DFT results

According to HSE, SrPt2Al in R-3m (remark: doubtful: it includes the strain energy of another functional's geometry) has an E_form of -1.00 eV atom⁻¹.
At the PET-MAD-S 1.6 (machine-learned potential) level, Sr4Ir4CdInSi2 in I4mm shows an E_form of -0.55 eV atom⁻¹.